Calculated properties

Q: What does transition-state theory on HSE06-D3(BJ)//r²SCAN+rVV10 with a CCSD(T) cluster correction give for the reaction O-Sn(tBu)(NMe2)2* + NH3 → O-Sn(tBu)(NH2)(NMe2)* + HNMe2 (co-reactant's ligand exchange; following O-H* + Sn(tBu)(NMe2)3 → O-Sn(tBu)(NMe2)2* + HNMe2; the grafted Sn is bonded to one O of the surface) on α-cristobalite SiO2(101) with 4.9 single silanols per nm² (1.63 nm² cell) (remark: r2SCAN+rVV10 missed its lab check on barriers; a lower path may exist)?
A: The lg(k/s⁻¹) for passage over the barrier from the adsorbed state at 300 °C is 2.9 and the lg(k/s⁻¹) for passage over the barrier from the adsorbed state at 400 °C is 4.2.